First-principles data

## Se [P3_221], P = 4.5 GPa
r²SCAN results
remark: doubtful: it includes the strain energy of another functional's geometry
enthalpy relative to the C2/m structure: -108.0 meV/atom

## CrBr2 [P4_2/mnm], P = 3 GPa
PBE results
remark: doubtful: it includes the strain energy of another functional's geometry
enthalpy relative to the C2/m structure: -9.83 meV/atom